TiN(001) on Ta2O5(100) (B-type pentoxide structure) was studied in r²SCAN+rVV10, where its interfacial separation equals 2.07 Å. Within r²SCAN+rVV10 with HSE06 band edges, P63/mmc BN(0001) on P-3m1 ZrS2(0001) is found to have a valence band step from ZrS₂ to BN of 0.243 eV and a conduction band step from ZrS₂ to BN of 4.09 eV. a face-centered cubic Pt(110)/hexagonal CaP(101̄0) stack was studied in r²SCAN+rVV10 with HSE06 band edges (remark: this method failed a lab check: a barrier's change between two metals on one substrate), where its n-type barrier height equals 0.606 eV and its p-type barrier height equals 0.421 eV. Within r²SCAN+rVV10 with HSE06 band edges, Fm-3m BaF2(111) on I41/a CaMoO4(001) is found to have a valence band step from CaMoO₄ to BaF₂ of -1.70 eV and a conduction band step from CaMoO₄ to BaF₂ of 2.32 eV. Within HSE06 + spin-orbit coupling, GaAs0.5Sb0.5/AlAs on In0.0625Ga0.9375As(110) is found to have a conduction band step from GaAs₀.₅Sb₀.₅ to AlAs of 0.0462 eV, a valence band step from AlAs to GaAs₀.₅Sb₀.₅ of 1.22 eV, a calculated Eg(GaAs₀.₅Sb₀.₅) of 0.717 eV and a calculated Eg(AlAs) of 1.99 eV. Within r²SCAN+rVV10, orthorhombic MoO₃(100) covered by Cu3Au-type NbIr₃(110) is found to have a shortest film–substrate distance of 1.85 Å and an interface dipole of -2.59 eV. Within r²SCAN+rVV10, cubic BeS(110) covered by bcc Cr(110) is found to have a shortest film–substrate distance of 2.31 Å and an interface dipole of 0.593 eV. trigonal Ta₄CN (P3̄m1) was studied in r²SCAN, where its compression modulus equals 281 GPa.